## AlMgNi2 (#123), uniaxial strain ∥ [110]: +2.25%
mBEEF results
density of states within about 0.2 eV of the Fermi level: 0.525 states/eV per atom
mean Fermi velocity: 5.092 10⁵ m/s
energy relative to the unstrained cell: 4.128 meV/atom
uniaxial stress, positive in tension: 4.507 GPa

## Mo4NbTa (#65), strained +3% in shear between [100] and [001]
vdW-DF2 results
calculated band gap: 0.00 eV